First-principles data

| compound | symmetry | case | functional | remark | result |
|---|---|---|---|---|---|
| bare, distorted (100) surface of cubic TaN | - | surface Ta atom (bonded to 5 N, and to C of the adsorbate; 0.5 Å below the adsorbate-free surface's top heavy atom; one of 2 alike) beside reacted InMe3 (split into CH3In (on Ta) and 2 × CH3 (on Ta)), surface concentration Γ = 0.65 nm⁻² | r²SCAN ΔSCF on r²SCAN+rVV10 geometries | its lab check passed, but had no case like this; the thin slab distorts; the surface is metastable, as it has a lower form; the slab is probably too thin, so it may be 0.4 eV off; other products may be lower | Ta 4f7/2 binding energy shift relative to the substrate peak -0.17 eV; initial-state Ta 4f7/2 chemical shift referenced to the substrate signal -0.26 eV; final-state component of the Ta 4f7/2 CLS (referenced to the substrate line) 0.09 eV |
| gaseous c-C2H4O⁺ | - | doublet, cation of: ethylene oxide | ωB97X-D3(BJ) | - | internuclear distance of the C–H bond 1.091 angstrom; separation between the carbon atoms 1.460 angstrom; internuclear distance of the C–O bond 1.463 angstrom |
| Ru (elemental ruthenium) | P6_3/mmc | Si replacing Ru at the 1/3⟨11-20⟩(0001) edge dislocation, Burgers vector b = 1/3⟨11-20⟩, dislocation line ∥ ⟨1-100⟩, glide plane (0001), defect spacing along the line 9.3 Å | r²SCAN on PBEsol geometries | this method missed its lab check in other metals | defect–dislocation interaction energy, with attraction counted as positive 1.30 eV |
| C at the symmetric Σ9 (114)[1-10] tilt GB in Mo (bcc) | - | boundary loaded with 1.19 solute atoms per nm² | PBEsol | the same calculation in r2SCAN missed its lab check | most negative segregation energy among the sites, from the most stable site in bulk Mo (negative = attractive) -2.77 eV |
| Si(110), with one H on each top Si atom | - | reaction Si-H* + SiH3Me → Si-SiH2Me* + H2 (SiH3Me = methylsilane), 1.25 nm² cell, gas at 10 Pa | transition-state theory on rev-vdW-DF2//r²SCAN+rVV10 | this method missed its lab check on sticking probabilities; a lower path may exist | Arrhenius activation energy for reaction from the adsorbed state (250 °C) 2.34 eV; decadic logarithm of the rate coefficient in s⁻¹ for reaction out of the adsorbed state at 250 °C -10.7; log10(k_rev/s⁻¹) at 250 °C -12.4; lg of the reactive collision probability at the surface at 250 °C -24.2 |
| gas-phase reaction SiF3CH3 → SiF2CH2 + HF | - | - | CCSD(T)//PBE0-D3(BJ) | not checked against measurements | ΔH_298K of reaction 431.9 kJ/mol |
| the gas-phase ligand exchange NbF5 + SiH2I2 → NbF4I + SiH2FI | - | - | ωB97X-D3(BJ) | - | length of the reacting Nb–F bond in the first reactant 1.87 angstrom; BO_Mayer(Nb–F) of the reacting bond in reactant 1 0.93; first reactant's Hirshfeld charge on niobium 1.16 e; bond distance d(Si–I) (reactant 2, reacting bond) 2.41 angstrom; Si–I Mayer bond order in the second reactant (reacting bond) 1.18; q(Si) (Hirshfeld, second reactant) 0.24 e |
| dissociative ionization of gaseous AlCl2(OH2) into AlCl(OH2) + Cl⁺ + 2 e⁻ by electron impact | - | - | PBE0-D3(BJ)//ωB97X-D3(BJ) | not checked against measurements | 0 K thermochemical threshold energy 16.57 eV |
| CF4* → CF3* + F* on Rh(211) | - | - | harmonic transition-state theory on RPBE//rev-vdW-DF2 | - | decadic logarithm of the forward rate coefficient in s⁻¹ at 200 °C -2.5; decadic logarithm of the forward rate coefficient in s⁻¹ at 300 °C 0.3; decadic logarithm of the forward rate coefficient in s⁻¹ at 400 °C 2.3; log10 kb (s⁻¹ per site, unit coverages) at 300 °C -4.0; log10 of the reactive sticking coefficient at 300 °C -15.3 |
| gas-phase electron–HCO collision process yielding the CH⁺ fragment ion, a neutral O atom and 2 free electrons | - | - | B2GP-PLYP-D3(BJ)//ωB97X-D3(BJ) | not checked against measurements | 0 K thermochemical threshold energy 19.03 eV |
| HfZrO4 (hafnium zirconate) | Pc | C–vacancy defect pair (C(O)–Va(O)), polar orthorhombic phase, Hf and Zr in alternate (001) planes, charge -1, spin 1/2, on the O site with 1 Hf and 2 Zr at a mean 2.11 Å and the O site with 2 Hf and 2 Zr at a mean 2.19 Å, about C1 symmetry, nucleus: C with 2 Zr at 2.08 to 2.18 Å and 2 Hf at 2.12 to 2.15 Å, part of the defect, 4.43 Å from the atom with the most spin | r²SCAN on HSE06 geometries | this charge is never the stable one; in a test radical the isotropic part was over 25% off the all-electron value | A_iso(¹³C) 11.7 MHz; dipolar ¹³C hyperfine coupling constant T (A∥ = a_iso + 2T) 5.01 MHz |
| S vacancy near the interface of an amorphous HfO2 layer on a MoS2 monolayer | - | 1.5 Å from interface 2 on the monolayer MoS2 side, 3-fold Mo-coordinated site | HSE06+D3(BJ) | one site in one model | total spin moment in charge state +1 1 Bohr magnetons; nearest Mo–Mo spacing across the vacancy for q = +1 3.18 angstrom; largest Hirshfeld atomic magnetic moment, on Mo, in charge state +1 0.25 Bohr magnetons |